Simulation summary

r2SCAN+rVV10 gives the reaction O-H* + HfCl4 → O-HfCl3* + HCl (first ligand exchange) on α-quartz SiO2(10-10) with 7.6 vicinal silanols per nm² (cell cross-section 1.31 nm² parallel to the surface) (remark: not checked against measurements) a pre-reaction adsorption energy, negative when bound of -1.02 eV, a ΔE_rxn from the separated reactants to the separated products of -0.37 eV, an energy of reaction from isolated reactants to isolated products, at the best site identified of -0.49 eV, a reaction energy to the adsorbed product state, referenced to the separated reactants, before desorption of -0.33 eV and an energy cost of desorbing the gaseous product from the surface of -0.04 eV. rev-vdW-DF2//r2SCAN+rVV10 gives the etch step (*Si)3Si• + PF5(g) → (*Si)3SiF + PF4(g) (the dangling bond taking F from PF5) on (111)-oriented silicon in which every top surface atom carries one H atom (computational cell spanning 1.15 nm² in the surface plane) (remark: not checked against measurements) an initial-state adsorption energy Ead (negative for binding) of -0.21 eV, a ΔE (separated reactants → separated products) of -0.39 eV, an E(adsorbed products) − E(separated reactants) of -0.62 eV and an energy required to desorb the volatile reaction product of 0.23 eV.